Calculated properties

r2SCAN molecular dynamics predicts that a recoiling In atom in InGaAs2 (CuAu-ordered zinc blende structure, bonded to 4 As, 144-atom cell at 0 K, kicked about 3° off [100], 56° from pointing at a bonded neighbour, on a line that passes 1.9 Å from the As atom 4.5 Å ahead, one trajectory after a recoil of 18.8 eV) has a PKA kinetic energy at t = 835.47 fs of 0.05 eV. r2SCAN molecular dynamics gives a lattice P atom given an initial recoil energy in InP (No. 216) (E_recoil = 15.7 eV, single run, T = 0 K, N = 144 atoms, CN = 4 (In), PKA direction [-0.08 -1 -0.75], 33° off the PKA→In bond vector, impact parameter b = 0.7 Å to P 4.1 Å ahead) a PKA kinetic energy at t = 39.76 fs of 6.06 eV, a PKA kinetic energy at t = 57.42 fs of 1.98 eV, a PKA kinetic energy at t = 87.62 fs of 0.50 eV, a PKA kinetic energy at t = 131.04 fs of 0.11 eV, a PKA kinetic energy at t = 193.65 fs of 0.24 eV and a PKA kinetic energy at t = 292.79 fs of 0.40 eV. r2SCAN molecular dynamics gives a recoiling Al atom in AlSb (F-43m) (bonded to 4 Sb, 144-atom cell at 0 K, kicked about 3° off [110], 38° from pointing at a bonded neighbour, on a line that passes 0.2 Å from the Al atom 4.4 Å ahead, one trajectory after a recoil of 11.9 eV) a PKA kinetic energy at t = 406.05 fs of 0.23 eV, a PKA kinetic energy at t = 610.58 fs of 0.11 eV, a PKA kinetic energy at t = 914.6 fs of 0.46 eV and a PKA kinetic energy at t = 1367.49 fs of 0.23 eV. r2SCAN molecular dynamics gives a lattice Si atom given an initial recoil energy in SiO2 (α-quartz structure, PKA coordinated by 4 O, 180-atom supercell, T = 0 K, recoil direction ~3° from [11-20] and 56° from the direction to a bonded neighbor, impact parameter 0.3 Å to the Si atom 4.9 Å ahead, single trajectory at a PKA energy of 35.7 eV) a PKA kinetic energy at t = 3.59 fs of 31.05 eV, a PKA kinetic energy at t = 5.06 fs of 28.59 eV, a PKA kinetic energy at t = 7.37 fs of 25.97 eV, a PKA kinetic energy at t = 11.52 fs of 22.11 eV, a PKA kinetic energy at t = 16.96 fs of 16.35 eV and a PKA kinetic energy at t = 24.45 fs of 9.89 eV. r2SCAN molecular dynamics predicts that a lattice N atom given an initial recoil energy in GaN (No. 186) (WZ, PKA coordinated by 4 Ga, 192 atoms, 0 K, [0.45 -1 0.55 0.56] recoil, 32° to a PKA→bonded neighbor vector, impact parameter b = 1.0 Å for Ga 1.6 Å downrange, single run, E_PKA = 15.7 eV) has a PKA kinetic energy at t = 294.04 fs of 0.09 eV and a PKA kinetic energy at t = 439.57 fs of 0.02 eV. r2SCAN molecular dynamics predicts that a lattice S atom given an initial recoil energy in WS2 (2H polytype, 3-fold W-coordinated, 150-atom supercell at 0 K, r2SCAN+rVV10 lattice constants, recoil along [-1 0.04 0.96 0.42], 4° from the nearest bond direction, impact parameter 0.2 Å to the W atom 2.4 Å ahead, single trajectory at a 17.2 eV recoil) has a PKA kinetic energy at t = 445.55 fs of 0.15 eV, a PKA kinetic energy at t = 663.19 fs of 0.10 eV and a PKA kinetic energy at t = 992.3 fs of 0.01 eV. r2SCAN molecular dynamics predicts that a recoiling O atom in HfO2 (monoclinic baddeleyite structure, axes a < b < c, β = 99°, bonded to 4 Hf, 192-atom cell at 0 K, kicked about 3° off the line of one of its bonds, away from that neighbour, 43° from pointing at a bonded neighbour, 129° from the c axis, on a line that passes 0.9 Å from the O atom 3.7 Å ahead, one trajectory after a recoil of 35.7 eV) has a PKA kinetic energy at t = 2.71 fs of 33.47 eV, a PKA kinetic energy at t = 3.81 fs of 31.49 eV, a PKA kinetic energy at t = 5.49 fs of 27.80 eV, a PKA kinetic energy at t = 8.5 fs of 23.55 eV, a PKA kinetic energy at t = 12.46 fs of 22.46 eV and a PKA kinetic energy at t = 18.64 fs of 20.46 eV. r2SCAN molecular dynamics gives a lattice O atom given an initial recoil energy in InGaZnO4 (layered, Ga/Zn-ordered structure, axes b < a < c, bonded to 2 Ga and 2 Zn, 182-atom cell at 0 K, kicked about 3° off [-100], 58° from pointing at a bonded neighbour, on a line that passes 0.5 Å from the Ga atom 3.9 Å ahead, one trajectory after a recoil of 24.8 eV) (remark: may be off, as a trajectory didn't conserve energy well) a PKA kinetic energy at t = 2.6 fs of 23.40 eV, a PKA kinetic energy at t = 3.91 fs of 22.42 eV, a PKA kinetic energy at t = 5.92 fs of 21.11 eV, a PKA kinetic energy at t = 8.7 fs of 19.86 eV, a PKA kinetic energy at t = 12.31 fs of 17.42 eV and a PKA kinetic energy at t = 18.63 fs of 5.15 eV. r2SCAN molecular dynamics gives a lattice Mo atom given an initial recoil energy in MoS2 (2H structure, 6-fold S coordination, 150 atoms per simulation cell, 0 K, r2SCAN+rVV10 lattice, initial velocity ≈3° from [0001] and 48° from one of the atom's outgoing bond vectors, along a line missing the S 4.7 Å ahead by 0.2 Å, single 15.7 eV recoil event) a PKA kinetic energy at t = 70.31 fs of 2.80 eV, a PKA kinetic energy at t = 101.7 fs of 0.41 eV, a PKA kinetic energy at t = 152.68 fs of 0.41 eV, a PKA kinetic energy at t = 226.99 fs of 0.09 eV and a PKA kinetic energy at t = 343.77 fs of 0.05 eV.